Simulation summary

HfZr3S3Se5 (space group P3m1) was studied in HSE06+D3(BJ), where its formation energy equals -1.66 eV per atom.

Within GGA-PBEsol, PdPbBr$_6$ (space group R$\bar{3}$m, #166) is found to have a formation energy of -0.62 eV per atom.

Within r2SCAN+rVV10+SOC, ZrPtS$_3$Te (space group P3m1, #156) is found to have a formation energy of -1.12 eV per atom.

Within GGA-PBEsol, La$_2$Fe$_2$AlSiC (space group Cm, #8) is found to have a formation energy of -0.48 eV per atom.

Within r²SCAN, TaMoSi$_2$P$_2$ (space group P4mm, #99) is found to have a formation energy of -0.50 eV per atom.

SrLuAuS3 (space group Cmcm) was studied in r2SCAN+SOC, where its formation energy equals -1.75 eV per atom.

Within HSE, SrCa$_3$Ag$_6$Al$_2$ (space group R3m, #160) is found to have a formation energy of -0.26 eV per atom.

Within BEEF-vdW, Sc$_3$VO$_4$Cl$_4$ (space group Fmm2, #42) is found to have a formation energy of -2.77 eV per atom.

VMnCd (space group I4mm, #107) was studied in r²SCAN, where its formation energy equals 0.26 eV per atom.

Hf$_2$ZrTiN$_4$ (space group P$\bar{6}$m2, #187) was studied in TM, where its formation energy equals -1.80 eV per atom.

Within r2SCAN+D3(BJ), CaZnSi (space group P4/nmm, #129) is found to have a formation energy of -0.47 eV per atom.

InAl$_2$P$_2$Sb (space group P3m1, #156) was studied in vdW-DF2, where its formation energy equals -0.41 eV per atom.

Within LDA, Ta3NbRe2 (space group P4/mmm) is found to have a formation energy of -0.30 eV per atom.

MgZrCuAg (space group F$\bar{4}$3m, #216) was studied in GGA-PBEsol, where its formation energy equals -0.15 eV per atom.

Within r2SCAN+SOC, Pb2IrRhN2 (space group Pmmm) is found to have a formation energy of 0.49 eV per atom.

Within r²SCAN, Hf$_2$TaN$_2$ (space group R$\bar{3}$m, #166) is found to have a formation energy of -1.25 eV per atom.